crystal  system  functional  remark  result
decomposition of SiCl3* to SiCl2* and Cl* on the Sc/Si-terminated (010) surface of ScSi indexed with c < a < b  -  harmonic transition-state theory on optB88-vdW//rev-vdW-DF2  the same calculation in rev-vdW-DF2 missed its lab check on barriers; the program warned about an electronic state; the saddle has no imaginary mode on a rigid slab; the barrier may be too low, as DFT didn't follow the whole path  log10(kf/s⁻¹) at 200 °C 12.3; log10(kf/s⁻¹) at 300 °C 12.3; log10(kf/s⁻¹) at 400 °C 12.3; log10 kb (s⁻¹ per site, unit coverages) at 300 °C 0.9
the reaction SiI2OC(CH3)(CHC(CH3)(O))* → acac* + SiI2* on Co/Si-terminated CoSi(100)  acac: acetylacetonate  harmonic transition-state theory on rev-vdW-DF2  this method missed its lab check on barriers; an adsorbate has partly split; the barrier may be too low, as DFT didn't follow the whole path  log10(kf/s⁻¹) at 200 °C 5.8; log10(kf/s⁻¹) at 300 °C 7.0; log10(kf/s⁻¹) at 400 °C 7.8
CHOH* dissociation into CH* and OH* on Ir(111)  -  harmonic transition-state theory on r²SCAN+rVV10//rev-vdW-DF2  the same calculation in rev-vdW-DF2 missed its lab check on barriers  log10(kf/s⁻¹) at 200 °C 6.9; log10(kf/s⁻¹) at 300 °C 7.8; log10(kf/s⁻¹) at 400 °C 8.5; log10 kb (s⁻¹ per site, unit coverages) at 300 °C 4.2
SiHF(ads) → SiH(ads) + F(ads) on Si-terminated tetragonal WSi2(112)  -  harmonic transition-state theory on rev-vdW-DF2  this method missed its lab check on barriers; the surface itself rearranges  log10(kf/s⁻¹) at 200 °C 6.2; log10(kf/s⁻¹) at 300 °C 7.3; log10(kf/s⁻¹) at 400 °C 8.1; log10 kb (s⁻¹ per site, unit coverages) at 300 °C 4.5
elementary step CHNH2* → CHNH* + H* at the Co/Si-terminated (110) surface of CoSi2  -  harmonic transition-state theory on RPBE//rev-vdW-DF2  -  log10(kf/s⁻¹) at 200 °C 3.9; log10(kf/s⁻¹) at 300 °C 5.5; log10(kf/s⁻¹) at 400 °C 6.7; log10 kb (s⁻¹ per site, unit coverages) at 300 °C 3.0
surface reaction Si3H8_ads + Br_ads → SiH3SiH2SiH2_ads + HBr_ads on Si-terminated C54-TiSi2(111)  -  harmonic transition-state theory on optB88-vdW//rev-vdW-DF2  the same calculation in rev-vdW-DF2 missed its lab check on barriers  log₁₀(k1/s⁻¹), forward step, per site with θ = 1 for each adsorbed reactant, T = 200 °C 1.4; log₁₀(k1/s⁻¹), forward step, per site with θ = 1 for each adsorbed reactant, T = 300 °C 3.5; log₁₀(k1/s⁻¹), forward step, per site with θ = 1 for each adsorbed reactant, T = 400 °C 4.9; log10 kb (s⁻¹ per site, unit coverages) at 300 °C 10.1
the reaction CH3CHCH* → CH3CCH* + H* on W(110)  -  harmonic transition-state theory on r²SCAN+rVV10//rev-vdW-DF2  the same calculation in rev-vdW-DF2 missed its lab check on barriers; the saddle is mainly another motion than the bond's breaking  log10(kf/s⁻¹) at 200 °C 12.8; log10(kf/s⁻¹) at 300 °C 12.8; log10(kf/s⁻¹) at 400 °C 12.7; log10 kb (s⁻¹ per site, unit coverages) at 300 °C -1.7
SiH2OH* dissociation to SiHOH* + H* over the hexagonal MoSi2(10-11) surface with Si termination  -  harmonic transition-state theory on optB88-vdW//rev-vdW-DF2  the same calculation in rev-vdW-DF2 missed its lab check on barriers; the surface itself rearranges; no saddle was found on the path  log10(kf/s⁻¹) at 200 °C 12.5; log10(kf/s⁻¹) at 300 °C 12.9; log10(kf/s⁻¹) at 400 °C 13.1
cyclo[CH(O)CH2CH2CHCHCH2CH2CH]* + * → cyclo[CCH2CH2CH(O)CHCH2CH2CH]* + H* over Rh(111)  -  harmonic transition-state theory on rev-vdW-DF2  this method missed its lab check on barriers  log10(kf/s⁻¹) at 200 °C 11.7; log10(kf/s⁻¹) at 300 °C 11.9; log10(kf/s⁻¹) at 400 °C 12.1; log10 kb (s⁻¹ per site, unit coverages) at 300 °C 6.5
reaction Ti(N(CH3)2)N* → Ti(N(CH3)2)* + N* on N/Ti-terminated TiN(100)  -  harmonic transition-state theory on RPBE//rev-vdW-DF2  -  log10(kf/s⁻¹) at 200 °C -21.6; log10(kf/s⁻¹) at 300 °C -15.4; log10(kf/s⁻¹) at 400 °C -11.1; log10 kb (s⁻¹ per site, unit coverages) at 300 °C 11.2
reaction Mo(N(CH3)2)2(NH2)* + H* → Mo(N(CH3)2)(NH2)* + HN(CH3)2* on Mo/N-terminated β-Mo2N(001)  -  harmonic transition-state theory on optB88-vdW//rev-vdW-DF2  the same calculation in rev-vdW-DF2 missed its lab check on barriers; the saddle is only one stage's, and another may be higher; DFT didn't follow the whole path  log₁₀(k1/s⁻¹), forward step, per site with θ = 1 for each adsorbed reactant, T = 200 °C -4.0; log₁₀(k1/s⁻¹), forward step, per site with θ = 1 for each adsorbed reactant, T = 300 °C -1.0; log₁₀(k1/s⁻¹), forward step, per site with θ = 1 for each adsorbed reactant, T = 400 °C 1.1; log10 kb (s⁻¹ per site, unit coverages) at 300 °C 0.6
elementary step CH3CH2CH2CH2* → CH3CH2CH2CH* + H* at the Al/Ni-terminated (110) surface of NiAl  -  harmonic transition-state theory on RPBE//rev-vdW-DF2  -  log10(kf/s⁻¹) at 200 °C 5.3; log10(kf/s⁻¹) at 300 °C 6.7; log10(kf/s⁻¹) at 400 °C 7.6; log10 kb (s⁻¹ per site, unit coverages) at 300 °C 9.1